{"formula": "ScGaTeO6", "sg": "P-31c", "case": "at 600 K", "xc": "r2SCAN meta-GGA", "lattice thermal conductivity κL in the a direction [W/m·K]": 5.7, "lattice thermal conductivity along the b axis [W/m·K]": 5.7, "c-axis phonon thermal conductivity kph [W/m·K]": 4.6}
{"formula": "Mg2Na3P5O16", "sg": "P2/c, #13", "case": "at a temperature of 300 K", "xc": "r2SCAN meta-GGA", "lattice thermal conductivity (kL) [W/m·K]": 1.6, "phonon thermal conductivity of the isotopically pure crystal [W/m·K]": 1.6, "κ_lat (grain size 100 nm) [W/m·K]": 1.5, "phonon thermal diffusivity Dph [mm²/s]": 0.76, "isochoric heat capacity per unit volume [MJ/(m³ K)]": 2.15, "heat-capacity-weighted anharmonic linewidth-to-frequency ratio in percent": 3.4}
{"formula": "PdBi2CaO6", "sg": "R3, #146", "case": "at a temperature of 300 K", "xc": "r2SCAN meta-GGA", "lattice thermal conductivity κL in the a direction [W/m·K]": 1.9, "lattice thermal conductivity along the b axis [W/m·K]": 1.9, "c-axis phonon thermal conductivity kph [W/m·K]": 1.9}
{"formula": "EuCrTeO6", "sg": "P-31c", "case": "at 600 K", "xc": "r2SCAN meta-GGA", "lattice thermal conductivity (kL) [W/m·K]": 4.2, "phonon thermal conductivity of the isotopically pure crystal [W/m·K]": 4.2, "κ_lat (grain size 100 nm) [W/m·K]": 3.4, "phonon thermal diffusivity Dph [mm²/s]": 1.4, "isochoric heat capacity per unit volume [MJ/(m³ K)]": 2.98, "heat-capacity-weighted anharmonic linewidth-to-frequency ratio in percent": 2.2}
{"formula": "SrCo3P3O12", "sg": "Imma, #74", "case": "at a temperature of 300 K", "xc": "r2SCAN+U", "lattice thermal conductivity κL in the a direction [W/m·K]": 3.7, "lattice thermal conductivity along the b axis [W/m·K]": 4.0, "c-axis phonon thermal conductivity kph [W/m·K]": 5.0}
{"formula": "BaZn(SO4)2", "sg": "P-3", "case": "at 300 K", "xc": "r2SCAN meta-GGA", "lattice thermal conductivity κL in the a direction [W/m·K]": 1.9, "lattice thermal conductivity along the b axis [W/m·K]": 1.9, "c-axis phonon thermal conductivity kph [W/m·K]": 1.4}
{"formula": "TaBa3As3O", "sg": "Pnma, #62", "case": "at a temperature of 600 K", "xc": "r2SCAN+rVV10", "lattice thermal conductivity (kL) [W/m·K]": 1.0, "phonon thermal conductivity of the isotopically pure crystal [W/m·K]": 1.1, "κ_lat (grain size 100 nm) [W/m·K]": 0.86, "phonon thermal diffusivity Dph [mm²/s]": 0.82, "isochoric heat capacity per unit volume [MJ/(m³ K)]": 1.28, "heat-capacity-weighted anharmonic linewidth-to-frequency ratio in percent": 3.1}
{"formula": "MoO5P", "sg": "P4/n, #85", "case": "at a temperature of 300 K", "xc": "r2SCAN+U+rVV10", "lattice thermal conductivity (kL) [W/m·K]": 11, "phonon thermal conductivity of the isotopically pure crystal [W/m·K]": 11, "κ_lat (grain size 100 nm) [W/m·K]": 6.6, "phonon thermal diffusivity Dph [mm²/s]": 4.5, "isochoric heat capacity per unit volume [MJ/(m³ K)]": 2.37, "heat-capacity-weighted anharmonic linewidth-to-frequency ratio in percent": 1.0}
{"formula": "V2Ga4O9", "sg": "P-3c1, #165", "case": "at a temperature of 600 K", "xc": "r2SCAN+U", "lattice thermal conductivity (kL) [W/m·K]": 3.4, "phonon thermal conductivity of the isotopically pure crystal [W/m·K]": 3.4, "κ_lat (grain size 100 nm) [W/m·K]": 3.0, "phonon thermal diffusivity Dph [mm²/s]": 0.86, "isochoric heat capacity per unit volume [MJ/(m³ K)]": 3.88, "heat-capacity-weighted anharmonic linewidth-to-frequency ratio in percent": 6.5}
{"formula": "Ti4GeSi7", "sg": "I2_12_12_1, #24", "case": "at a temperature of 600 K", "xc": "r2SCAN meta-GGA", "remark": "metallic, and in good metals electrons carry most of the heat; by r2SCAN, their part is 52 W/(m K) at 300 K; the lattice part leaves out scattering by electrons, so may be too high", "lattice thermal conductivity κL in the a direction [W/m·K]": 5.3, "lattice thermal conductivity along the b axis [W/m·K]": 7.2, "c-axis phonon thermal conductivity kph [W/m·K]": 5.0}
{"formula": "ZnPtO3", "sg": "R-3", "case": "at 600 K", "xc": "r2SCAN meta-GGA", "lattice thermal conductivity (kL) [W/m·K]": 5.5, "phonon thermal conductivity of the isotopically pure crystal [W/m·K]": 5.5, "κ_lat (grain size 100 nm) [W/m·K]": 4.1, "phonon thermal diffusivity Dph [mm²/s]": 1.6, "isochoric heat capacity per unit volume [MJ/(m³ K)]": 3.53, "heat-capacity-weighted anharmonic linewidth-to-frequency ratio in percent": 2.3}
{"formula": "CuAsO4", "sg": "C2/m, #12", "case": "at a temperature of 300 K", "xc": "r2SCAN+rVV10", "lattice thermal conductivity κL in the a direction [W/m·K]": 11, "lattice thermal conductivity along the b axis [W/m·K]": 100, "c-axis phonon thermal conductivity kph [W/m·K]": 32}
{"formula": "monoclinic ZrO2", "sg": "P2_1/c, #14", "case": "at a temperature of 300 K", "observed": "thermal conductivity = 7.1 W/(m K) (monoclinic, ceramic, 298 K, undoped)", "xc": "r2SCAN meta-GGA", "lattice thermal conductivity (kL) [W/m·K]": 10, "phonon thermal conductivity of the isotopically pure crystal [W/m·K]": 10, "κ_lat (grain size 100 nm) [W/m·K]": 7.6, "phonon thermal diffusivity Dph [mm²/s]": 3.9, "isochoric heat capacity per unit volume [MJ/(m³ K)]": 2.65, "heat-capacity-weighted anharmonic linewidth-to-frequency ratio in percent": 1.6}
{"formula": "ErAsSe", "sg": "Pnma", "case": "at 300 K", "xc": "r2SCAN meta-GGA", "remark": "metallic, and in good metals electrons carry most of the heat; the lattice part leaves out scattering by electrons, so may be too high", "lattice thermal conductivity (kL) [W/m·K]": 5.6, "phonon thermal conductivity of the isotopically pure crystal [W/m·K]": 5.8, "κ_lat (grain size 100 nm) [W/m·K]": 4.4, "phonon thermal diffusivity Dph [mm²/s]": 3.1, "isochoric heat capacity per unit volume [MJ/(m³ K)]": 1.83, "heat-capacity-weighted anharmonic linewidth-to-frequency ratio in percent": 0.78}
{"formula": "GeTe2O6", "sg": "P2_1/c, #14", "case": "at a temperature of 600 K", "xc": "r2SCAN meta-GGA", "lattice thermal conductivity κL in the a direction [W/m·K]": 5.2, "lattice thermal conductivity along the b axis [W/m·K]": 2.2, "c-axis phonon thermal conductivity kph [W/m·K]": 3.5}
{"formula": "Sn2Mg2As3P", "sg": "C2, #5", "case": "at a temperature of 300 K", "xc": "r2SCAN+rVV10", "lattice thermal conductivity κL in the a direction [W/m·K]": 13, "lattice thermal conductivity along the b axis [W/m·K]": 12, "c-axis phonon thermal conductivity kph [W/m·K]": 11}